Simulation summary

rhombohedral BiSnCu (space group R$\bar{3}$m), at 3 gigapascals by DFT-r2SCAN (remark: doubtful) => electronic density of states near the Fermi level (within about 0.2 eV) 0.357 states/eV per atom
cubic BaSiCl$_6$ (space group Fm$\bar{3}$m) by DFT-PBEsol => lowest zone-centre optic mode frequency (negative when imaginary) -42.16 1/cm, average electronic part of the relative permittivity 2.642, orientationally averaged refractive index in the long-wavelength limit 1.625, refractive index difference n$_e$ − n$_o$ 0.000
MgHg2Te3 (space group P-3m1) by DFT-r2SCAN => electronic density of states near the Fermi level (within about 0.2 eV) 0.522 states/eV per atom
monoclinic Cd$_5$Mg$_2$STe$_6$ (space group Cm), uniaxial strain ε = -1% along [010] by DFT-PBEsol => direction-averaged hole mass m$_h$ (harmonic mean) 0.401 m_e, strain energy 0.451 meV/atom, uniaxial stress σ (positive in tension) -0.406 GPa